[r²SCAN+SOC] rhombohedral niobium gallium carbide in No. 166, substitutional In impurity at the Ga site, substituted fraction x = 1/7: density of states within about 0.4 eV of the Fermi level = 0.460 states/eV per atom
[HSE06] tetragonal In₃PAsSb in No. 115, neutral In self-interstitial, vs. pure elements, 24 atoms/cell (remark: doubtful: it includes the strain energy of another functional's geometry): defect formation energy = 2.40 eV
[HISS] tetragonal Sc-Co-Cu compound Sc₄CoCu₃ in No. 123: net moment = 0.07 μB per atom
[HSE03] CsRbPdS2 in Imm2, (100) surface, 11.0 Å film (remark: doubtful: it includes the strain energy of another functional's geometry): surface energy = 0.60 J/m²